First-principles data

HSE06 on r2SCAN geometries run on SiC (space group F4̄3m), interstitial F at the C core of the 30° Shockley partial, Burgers vector 1/6⟨112⟩, line along ⟨110⟩, glide plane (111), core structure: glide set, with its core atoms paired along the line, one defect per 12.3 Å of line (remark: the same calculation in r2SCAN missed its lab check in Si) finished: binding energy to the dislocation (positive if they attract, Fermi level 0.53 eV above the valence band) = 3.45 eV, binding energy to the dislocation (positive if they attract, Fermi level 2.23 eV above the valence band) = 4.00 eV
HSE06 on r2SCAN geometries run on Si (space group Fd3̄m), interstitial Ta at the perfect screw dislocation, Burgers vector 1/2⟨110⟩, line along ⟨110⟩, core structure: glide set, reconstructed with a double period, one defect per 15.4 Å of line (remark: the same calculation in r2SCAN missed its lab check) finished: binding energy to the dislocation (positive if they attract, charge 0) = 1.36 eV, binding energy to the dislocation (positive if they attract, charge +1) = 1.20 eV, binding energy to the dislocation (positive if they attract, charge -1) = 1.61 eV
dielectric-dependent r2SCAN hybrid on r2SCAN geometries run on InP (space group F4̄3m), interstitial Be at the In core of the 90° Shockley partial, Burgers vector 1/6⟨112⟩, line along ⟨110⟩, glide plane (111), core structure: glide set, with the double-period reconstruction, one defect per 16.7 Å of line (remark: the same calculation in r2SCAN missed its lab check in Si; the clean core has a lower form, which was corrected for; the core shifts or is rebuilt, so it depends on the defects' spacing; includes the potential of a charged line, which depends on the cell) finished: binding energy to the dislocation (positive if they attract, charge +2) = 1.49 eV
HSE06 on r2SCAN geometries run on GaAs (space group F4̄3m), interstitial O at the As core of the 30° Shockley partial, Burgers vector 1/6⟨112⟩, line along ⟨110⟩, glide plane (111), core structure: glide set, with its core atoms paired along the line, one defect per 16.0 Å of line (remark: the same calculation in r2SCAN missed its lab check in Si) finished: binding energy to the dislocation (positive if they attract, Fermi level 0.12 eV above the valence band) = 0.83 eV, binding energy to the dislocation (positive if they attract, Fermi level 0.93 eV above the valence band) = 1.13 eV